DFT results

Compound  Symmetry  Method  Remark  Total magnetic moment per atom [μB/atom]
hexagonal P$_3$Pd$_9$SrTe$_2$  P6$_3$/mmc  r²SCAN  -  0.00
tetragonal IrLiSn$_4$  I4/mcm  r²SCAN  -  0.00
SnICl  Pnma  HSE06+D3  -  0.00
orthorhombic H$_7$IrSr  P2$_1$2$_1$2  r²SCAN+rVV10  -  0.00
trigonal BaCdLi$_2$P$_2$  P3m1  r²SCAN  -  0.00
LiTcAl2  Fm-3m  r²SCAN  -  0.00
orthorhombic Ag$_3$LiTe$_4$  Pnma  r²SCAN+rVV10  -  0.00
monoclinic O$_{24}$Pr$_4$Rh$_7$Sc$_5$  P2$_1$/c  r²SCAN  4f moments left out  0.00
rhombohedral F$_3$La  R-3c  r²SCAN+rVV10  -  0.00
orthorhombic ReY$_3$  Pnma  r²SCAN  -  0.04
tetragonal PdRuSc$_2$Te$_2$  P-4m2  optB86b-vdW  -  0.00
monoclinic BrMnS$_2$Sb  C2/m  r²SCAN+rVV10  -  0.00
tetragonal FNa  P4$_2$/mcm  r²SCAN+rVV10  -  0.00
triclinic Cr$_2$S$_2$Se  P-1  r²SCAN  -  0.00
hexagonal KNbSe$_2$  P6$_3$/mmc  r²SCAN  -  0.00
BaTiGe3O9  P-6c2  r²SCAN  -  0.00
InAlO2  R32  r²SCAN  -  0.00
orthorhombic O$_3$PbRb$_2$  Cmc2$_1$  HSE  -  0.00
monoclinic GaGePSr$_2$  P2$_1$/m  r²SCAN+rVV10  -  0.00
tetragonal GeO$_4$SrZn  I-4  r²SCAN  -  0.00
orthorhombic Cu$_2$S$_4$SnZn  Pmn2$_1$  r²SCAN  -  0.00
orthorhombic LuO$_6$Sc$_2$Y  Pmn2$_1$  r²SCAN  -  0.00
rhombohedral RbTe$_2$Y$_3$Zn$_4$  R3m  r²SCAN  -  0.00
LaNiAl4  Cmcm  r²SCAN  -  0.00